First-principles data

PdBiSe (P213), Pt substituting for Pd, 1 in 8 by DFT (r2SCAN) -> ΔE_sub 0.0 eV
skutterudite ThPt₄Ge₁₂, Ag_Pt center, 1-in-8 replacement by DFT (r2SCAN) -> ΔE_sub 2.1 eV